Computed values

| Crystal | Space group | Case | Functional | Result |
|---|---|---|---|---|
| CuAl2 | I4/mcm | C-O pair (interstitial C and interstitial O), θ phase structure, 96-site supercell, 2.75 Å apart, sharing 2 host neighbours, C beside 4 Al, O beside 4 Al | r2SCAN meta-GGA | relaxation volume change ΔV_rel on pairing 0.7 Å³; maximum displacement d_max of the host atoms 0.25 Å; partial charge on carbon from Bader analysis -2.55 e; shortest C-Al interatomic distance 1.95 Å; partial charge on oxygen from Bader analysis -1.81 e; shortest O-Al interatomic distance 1.83 Å |
| copper | Fm3̄m, No. 225 | Si_Cu-N_i pair, separated by 3.30 Å, 3 host atoms adjacent to both, 6 Cu around N, 108-site supercell | r2SCAN meta-GGA | relaxation volume change ΔV_rel on pairing 0.1 Å³; maximum displacement d_max of the host atoms 0.16 Å; partial charge on silicon from Bader analysis 0.11 e; shortest Si-Cu interatomic distance 2.45 Å; Si off-site displacement 0.12 Å; partial charge on nitrogen from Bader analysis -1.21 e |
| aluminum | Fm3̄m, No. 225 | Si_Al-O_i pair, 108-site supercell, pair distance 1.88 Å, no shared host neighbors, O coordinated to 3 Al | r2SCAN meta-GGA | relaxation volume change ΔV_rel on pairing -0.3 Å³; maximum displacement d_max of the host atoms 0.14 Å; partial charge on silicon from Bader analysis -1.02 e; shortest Si-Al interatomic distance 2.70 Å; Si off-site displacement 0.21 Å; partial charge on oxygen from Bader analysis -1.83 e |
| nickel monoaluminide | Pm3̄m, No. 221 | N_Ni–O_Ni defect pair, with both N and O off-center,, CsCl-type, 108-site supercell, pair separation 2.65 Å, lattice-site separation 4.05 Å, 2 common host neighbors, N coordinated by 4 Al and 1 Ni, O by 4 Al and 1 Ni | r2SCAN meta-GGA | relaxation volume change ΔV_rel on pairing 0.6 Å³; maximum displacement d_max of the host atoms 0.34 Å; partial charge on nitrogen from Bader analysis -2.22 e; shortest N-Al interatomic distance 1.92 Å; N off-site displacement 1.28 Å; partial charge on oxygen from Bader analysis -1.69 e |
| ruthenium | P6₃/mmc, No. 194 | Ti_Ru-C_i pair, 96-site supercell, pair separation 4.52 Å, 1 common host neighbor, C coordinated by 6 Ru | r2SCAN meta-GGA | relaxation volume change ΔV_rel on pairing -0.2 Å³; maximum displacement d_max of the host atoms 0.12 Å; partial charge on titanium from Bader analysis 1.42 e; shortest Ti-Ru interatomic distance 2.59 Å; Ti off-site displacement 0.04 Å; partial charge on carbon from Bader analysis -0.83 e |
| silver | Fm3̄m, No. 225 | Cu_Ag–In_Ag defect pair, 108-site supercell, pair separation 2.87 Å, lattice-site separation 2.90 Å, 4 common host neighbors | r2SCAN meta-GGA | relaxation volume change ΔV_rel on pairing 0.7 Å³; maximum displacement d_max of the host atoms 0.05 Å; partial charge on copper from Bader analysis 0.07 e; shortest Cu-Ag interatomic distance 2.83 Å; Cu off-site displacement 0.02 Å; partial charge on indium from Bader analysis 0.46 e |
| molybdenum | Im3̄m, No. 229 | Al_Mo-C_i pair, separated by 1.90 Å, 4 host atoms adjacent to both, 5 Mo around C, 108-site supercell | r2SCAN meta-GGA | relaxation volume change ΔV_rel on pairing -2.1 Å³; maximum displacement d_max of the host atoms 0.33 Å; partial charge on aluminum from Bader analysis 1.63 e; shortest Al-Mo interatomic distance 2.61 Å; Al off-site displacement 0.37 Å; partial charge on carbon from Bader analysis -1.83 e |
| tantalum | Im3̄m, No. 229 | H_i-N_i defect pair, separated by 3.22 Å, 1 host atom adjacent to both, 4 Ta around H, 6 Ta around N, 108-site supercell | r2SCAN meta-GGA | relaxation volume change ΔV_rel on pairing 0.2 Å³; maximum displacement d_max of the host atoms 0.38 Å; partial charge on hydrogen from Bader analysis -0.69 e; shortest H-Ta interatomic distance 1.90 Å; partial charge on nitrogen from Bader analysis -1.78 e; shortest N-Ta interatomic distance 2.02 Å |